First-principles data

We ran HSE06 + SOC on electrons in monoclinic Be2Sn2As3P [C2, No. 5] and found that its thermoelectric power at 600 K and a carrier density of 1e+18 cm⁻³ is -550 μV K⁻¹, its thermoelectric power at 600 K and a carrier density of 1e+19 cm⁻³ is -354 μV K⁻¹, its thermoelectric power at 600 K and a carrier density of 1e+20 cm⁻³ is -177 μV K⁻¹ and its thermoelectric power at 600 K and a carrier density of 1e+21 cm⁻³ is -95 μV K⁻¹. When electrons in Mg2Ge2As3P [C2] is calculated with r2SCAN + SOC, the thermoelectric power at 600 K and a carrier density of 1e+18 cm⁻³ is -628 μV K⁻¹, the thermoelectric power at 600 K and a carrier density of 1e+19 cm⁻³ is -435 μV K⁻¹, the thermoelectric power at 600 K and a carrier density of 1e+20 cm⁻³ is -262 μV K⁻¹ and the thermoelectric power at 600 K and a carrier density of 1e+21 cm⁻³ is -118 μV K⁻¹. When GeAs4S8 [F-43m] is calculated with HSE06, the ε∞ is 9.66, the RI is 3.11, the birefringence is 0.000, the sub-bandgap reflectance is 0.263 and the electronic contribution to the polarizability is 52.4 Å³ per formula unit. We ran r2SCAN on LaHfSbO6 [P-31c] (at 600 K) and found that its upper cut-off frequency enclosing 50% of the integrated spectral thermal conductivity κ(ω) is 56 cm⁻¹ and its upper cut-off frequency enclosing 90% of the integrated spectral thermal conductivity κ(ω) is 171 cm⁻¹. When cristobalite-type GeO2 [P41212, No. 92] is calculated with r2SCAN, the NLO coefficient d_powder is 0.00 pm/V and the maximum second-order NLO coefficient d for co-polarized fundamental and SH waves is 0.00 pm/V. We ran r2SCAN and r2SCAN+rVV10 on Na4SnSe4 [P-421c] (remark: signs depend on the cell's orientation) and found that its ionic contribution to the electro-optic coefficient r41 is -0.20 pm/V and its ionic contribution to the electro-optic coefficient r63 is 0.29 pm/V. When electrons in tetragonal SrSe2 [I4/mcm, No. 140] is calculated with HSE06 + SOC, the thermoelectric power at 900 K and a carrier density of 1e+18 cm⁻³ is -741 μV K⁻¹, the thermoelectric power at 900 K and a carrier density of 1e+19 cm⁻³ is -543 μV K⁻¹, the thermoelectric power at 900 K and a carrier density of 1e+20 cm⁻³ is -347 μV K⁻¹ and the thermoelectric power at 900 K and a carrier density of 1e+21 cm⁻³ is -171 μV K⁻¹. We ran r2SCAN+rVV10 on Sr2CaMgSe4 [P2/m] and found that its constant-volume specific heat capacity at 298 K is 0.345 J/g·K.